DFT results

perovskite cesium cadmium fluoride by PBEsol -> theoretical VBM–CBM gap 3.08 eV
Li3Sb (lithium antimonide) (Fm-3m), using the Li3Bi cell parameters by GW (G₀W₀@PBE) -> theoretical VBM–CBM gap 1.24 eV [expt.: unstrained Li3Sb (β, Fm-3m): band gap 1.25 eV]